DFT results

Within vdW-DF-cx, the (11-20) surface of SrCd2PSb (P3m1) (6.8 Å film) is found to have an electron affinity χ of 3.47 eV.

B$_3$N$_2$As (100) (Imm2) (5.7 Å film) was studied in GGA-PBE, where its electron affinity χ equals 3.21 eV.

delafossite CuRhO$_2$ (11$\bar{2}$0) (6.1 Å film) was studied in PW91, where its electron affinity χ equals 4.27 eV.

The (11-20) surface of Al3BiAsSb (P3m1) (4.3 Å film) was studied in HSE06 hybrid DFT, where its electron affinity χ equals 3.38 eV.